compound, functional, remark, physisorption binding energy E_b (negative for a bound state) [eV]
one He atom on free-standing graphene with a six-atom hole (one ring) whose 6 rim atoms each carry one H, HSE06-D3(BJ) on r2SCAN+rVV10 geometries, r2SCAN+rVV10 missed its lab check on the few such cases measured, -0.025